Sr3FeBi2O9 (P-3m1) by DFT-HSE06 -> computed band gap 0.00 eV
Pb$_{3}$SnHg$_{2}$Te$_{6}$ (P3m1, #156) by PET-OMat-S (machine-learned potential) -> lowest optical phonon at the zone centre (negative if imaginary) -29.94 cm⁻¹